First-principles data

With r2SCAN meta-GGA, we obtain for GaBP2 (P-4m2) (on the lattice of GaBAs2) a shear modulus (VRH average) of 71.43 GPa, an E_VRH of 155.1 GPa, a stiffness matrix element C11 of 157.8 GPa, a stiffness matrix element C12 of 4.94 GPa and a stiffness matrix element C13 of 18.91 GPa.

Calculations on Sc2MnS (Cmcm) with PET-OMat-S (machine-learned potential) (remark: doubtful: it relaxed to a cell whose proportions differ from the given one's by over 8%) yield a shear modulus (VRH average) of 45.59 GPa, an E_VRH of 116.5 GPa, a polycrystalline Poisson's ratio ν (Hill average) of 0.278, a vL (polycrystal) of 6.012 km s⁻¹, an aggregate shear-wave velocity VS of 3.333 km s⁻¹ and a Debye temperature ΘD from the average sound velocity of 422.6 K.

With r2SCAN meta-GGA, we obtain for HfMgTi2Bi2 (I4mm) a shear modulus (VRH average) of 31.62 GPa, an E_VRH of 83.51 GPa, a stiffness matrix element C11 of 112.8 GPa, a stiffness matrix element C12 of 61.60 GPa, a stiffness matrix element C13 of 51.82 GPa and a stiffness matrix element C33 of 143.6 GPa.

Calculations on Ta3W2Mo4 (P-3m1) with EAM (force field) yield a shear modulus (VRH average) of 107.7 GPa, an E_VRH of 282.0 GPa, a stiffness matrix element C11 of 393.9 GPa, a stiffness matrix element C12 of 176.7 GPa, a stiffness matrix element C13 of 170.4 GPa and a stiffness matrix element C33 of 396.5 GPa.